First-principles data

formula & case & theory & remark & result \\
\hline
α-cristobalite SiO$_2$(101) surface with 4.9 single silanols/nm² & etch step (*O)3Si(SH) + HF(g) → (*O)2SiF(SH) + *OH (HF breaking the Si-O back bond), 1.63 nm² supercell & r²SCAN+rVV10 & this method missed its lab check on barriers & energy barrier from the adsorbed reactants to the transition state 1.35 eV; TS energy relative to isolated reactants 0.76 eV; backward barrier 0.27 eV; overall forward barrier (maximum energy rise between any two states in reaction order) 1.35 eV \\
Si(111) with every top Si atom bearing a single H & etch step (*Si)GeHF2 → *SiF + GeHF(g) (GeHF leaving), surface unit cell of 1.15 nm² & rev-vdW-DF2//r²SCAN+rVV10 & r2SCAN+rVV10 missed its lab check on barriers & activation energy 1.11 eV \\
otherwise H-terminated Ge(001)-(2×1) with a top layer of Si & reaction Cl* + H* → HCl(g) (recombinative desorption; both atoms leave one Si atom) with both atoms from the first of two neighbouring top atoms that aren't dimerised (SiH-Cl and SiH-H), surface cell area 2.56 nm² & RPBE//r²SCAN+rVV10 & r2SCAN+rVV10 missed its lab check on barriers & activation energy 2.37 eV; E$_a$,rev (from adsorbed products) 0.57 eV \\
β-Si3N4(0001) with 6.0 OH and 6.0 NH per nm² & reaction O-H* + Ru(dmpd)2 → O-Ru(dmpd)* + Hdmpd (Ru(dmpd)2 = bis(2,4-dimethylpentadienyl)ruthenium), 1.50 nm² cell & ωB97M-V//r²SCAN+rVV10 & r2SCAN+rVV10 missed its lab check on barriers; a lower path may exist; the saddle may be that of another motion; the slab has a lower form & E$_a$ from the adsorbed state 1.16 eV; E$_{TS}$ relative to the separated reactants 0.16 eV \\